Computed values

According to GGA-PBEsol, a freestanding sheet of WSe2 has a valence band maximum below the vacuum level of 5.14 eV.
According to r2SCAN+D3(BJ), a sheet of Bi2Te3 has a valence band maximum below the vacuum level of 5.43 eV.
At the HSE level, a freestanding sheet of MoSSe (in-plane εxx = εyy = +2%) (remark: doubtful) shows a valence band maximum below the vacuum level of 6.34 eV.
According to GGA-PBEsol, a sheet of InS (-1.5% biaxial strain in its plane) has a valence band maximum below the vacuum level of 6.50 eV.
At the PBE+D3(BJ) level, a freestanding sheet of ordered GaSe0.5S0.5 (remark: doubtful) shows a valence band maximum below the vacuum level of 5.92 eV.
At the r²SCAN level, a sheet of In2SeS (remark: doubtful) shows a valence band maximum below the vacuum level of 5.85 eV.
At the WC level, a freestanding sheet of GeSSe (in the unit cell of HfSSe) (remark: doubtful) shows a valence band maximum below the vacuum level of 6.50 eV.
At the GGA-PBEsol level, a sheet of Ge2SSe shows a valence band maximum below the vacuum level of 4.38 eV.
At the WC level, a freestanding sheet of Ga2In2Se3Te (in-plane εxx = εyy = +3%) (remark: doubtful) shows a valence band maximum below the vacuum level of 5.32 eV.
At the WC level, a freestanding sheet of PtSnS4 (in the unit cell of SnPtSe4) shows a valence band maximum below the vacuum level of 6.28 eV.
According to DFT-LDA, a freestanding sheet of CdSe has a valence band maximum below the vacuum level of 5.19 eV.
At the GGA-PBE level, a freestanding sheet of BiSbI6 shows a valence band maximum below the vacuum level of 6.35 eV.
At the GGA-PBE level, a freestanding sheet of GaP (in the unit cell of GaAs) shows a valence band maximum below the vacuum level of 5.34 eV.
According to GGA-PBE, a freestanding sheet of AuHO2 (remark: doubtful) has a valence band maximum below the vacuum level of 6.37 eV.
At the r²SCAN level, a sheet of CdF2 (+3.2% uniaxial strain along a shortest lattice vector) shows a valence band maximum below the vacuum level of 9.06 eV.
According to revPBE, a freestanding sheet of HAlO2 (-1.2% in-plane uniaxial strain perpendicular to the shortest lattice vector) has a valence band maximum below the vacuum level of 5.77 eV.
At the PBE0@PBE level, a freestanding sheet of Sn4ZrHfS12 shows a valence band maximum below the vacuum level of 7.64 eV.
At the GGA-PBEsol level, a sheet of AuCuO4Cl2 shows a valence band maximum below the vacuum level of 6.53 eV.
According to PBE0@PBE, a sheet of InGaSe2 (+2.25% biaxial strain in its plane) (remark: doubtful) has a valence band maximum below the vacuum level of 6.64 eV.
At the GGA-PBE level, a freestanding sheet of SnZrHfS6 shows a valence band maximum below the vacuum level of 6.63 eV.
At the GGA-PBEsol level, a freestanding sheet of ScInS3 (remark: doubtful) shows a valence band maximum below the vacuum level of 6.70 eV.
At the PW91 level, a freestanding sheet of HfSeTe shows a valence band maximum below the vacuum level of 5.34 eV.
According to GGA-PBE, a freestanding sheet of GaSbSe2Te (remark: doubtful) has a valence band maximum below the vacuum level of 5.34 eV.
According to PBE+SOC, a freestanding sheet of ordered WSe1.5Te0.5 (+3% in-plane uniaxial strain perpendicular to the shortest lattice vector) (remark: doubtful) has a valence band maximum below the vacuum level of 4.94 eV.